r2SCAN meta-GGA predicts that TlTcF6 (R-3m) has an elastic tensor component C11 of 32.5 GPa, an elastic tensor component C12 of 22.6 GPa, an elastic tensor component C13 of 7.3 GPa, an elastic tensor component C33 of 42.6 GPa, an elastic tensor component C44 of 4.1 GPa and an elastic tensor component C14 of -2.3 GPa.